{"formula": "orthorhombic OsMgB4", "sg": "Cmmm", "xc": "DFT-r2SCAN", "net moment [μB/atom]": 0.00}